Simulation summary

crystal  symmetry  case  method  remark  computed band gap [eV]  experiment
Ge1 Hf1 Ru4 Zn2  P4/mmm, no. 123  -  PBEsol+DMFT  -  0.00  -
Ag3 Pd2 Rh1  P4/mmm, no. 123  -  DFT (PBEsol)  -  0.00  -
I2 La2 Pb1  R-3m, no. 166  -  evGW0@r2SCAN  -  0.65  -
Al1 Cu4 In1 S6  Cm, no. 8  uniaxially strained by -1% along [001]  HISS  -  0.00  -
K7 Li5 O16 Sb4  P2, no. 3  -  hybrid DFT (HSE06)  -  4.02  -
body-centered cubic argon  -  under an applied pressure of 4 GPa  DFT (LDA)  -  8.54  Ar (solid, Fm-3m) at ambient pressure: band gap 13.85 eV (exciton series limit, solidified gas, electron energy loss)
As1 Ga1 In1 P1  Pmn2_1, no. 31  -  HSE06@PBE  -  1.19  -
C4 Nb4 Zr1  I4/m, no. 87  -  r2SCAN-L  -  0.00  -
Ag1 Co4 Ni3  C2/m, no. 12  -  DFT (r2SCAN)  -  0.00  -
Ag5 Mg1 Sr1  I-4m2, no. 119  (001) biaxial strain, ε = +1%  r2SCAN-L  -  0.00  -
Ge2 Ni1 Ru1 Sr1  I-4m2, no. 119  +1.6% equibiaxial strain in (100), other strain components zero  r2SCAN-L  -  0.00  -
Mo3WO12  Cm  +3% biaxial strain in the (001) plane, other dimensions held  HSEsol  -  3.33  -
Zr3C4  Immm  -  DFT (PBEsol)  -  0.00  -
Au3 Br1 Se3 Te1  R3m, no. 160  -  DFT (r2SCAN)  -  0.80  -
Cu1 Ga1 Mg4  I422, no. 97  +2.4% equibiaxial strain in (110), other strain components zero  hybrid DFT (HSE06)  -  0.00  -
Al6AsP5  Cm  -1% uniaxial strain along [001]  DFT (PBEsol)  -  1.31  -
ordered ZnS0.5Se0.5  Cm, no. 8  Cm-ordered, unlike-pair fraction 44%  hybrid DFT (HSE06)  -  2.65  -
Au1 O2 Sr1  C2/m, no. 12  uniaxially strained by -1% along [010]  GW (G0W0 from LDA)  -  3.06  -
Cs1 Pr1 S2  R-3m, no. 166  under an applied pressure of 1 GPa  DFT (PBEsol)  -  0.00  -
β-oxygen  -  under an applied pressure of 1.5 GPa  TPSSh  -  2.89  -
Cs2MnCl4  I4/mmm  -  HISS  not the ground state  5.27  -
Mo1 N2 Ta3  P3m1, no. 156  -  r2SCAN+rVV10  -  0.00  -
C10H10FeN4O10  P-1  at 4.5 GPa  rev-vdW-DF2+SOC  doubtful: the cells may be in different spin or electronic states, so their differences needn't come from the stated change  0.17  -
Ag1 Al5 Cu1 Pt1  P4mm, no. 99  uniaxially strained by -0.75% along [001]  DFT (PBEsol)  -  0.00  -
Pb3Be3S2Se4  Cm  -0.75% uniaxial strain along [010]  TASK  -  2.09  -
Bi1 Cu2 La1 O2 Te2  Cmm2, no. 35  ordered variant in Cmm2  hybrid DFT (HSE06)  -  1.26  -
t-hafnium oxide  -  uniaxially strained by +0.8% along [110]  DFT (r2SCAN)  -  5.23  unstrained HfO2 (amorphous): band gap 5.7 eV (electron energy loss spectroscopy)
C4Te6  P21/c  at 4 GPa  SCAN+rVV10  -  0.00  -
Bi2O2Se (bismuth oxyselenide)  I4/mmm, no. 139  uniaxially strained by -2.4% along [100]  revPBE0  -  1.80  -
B4 C4 La1  P-6m2, no. 187  -  HSEsol  -  0.00  -
Bi2 Cl1 S3 Sc1 Se1  Cm, no. 8  -  GLLB-SC  -  3.10  -
Ge1 Mg1 S3  Pnma, no. 62  -  hybrid DFT (HSE06)  -  1.09  -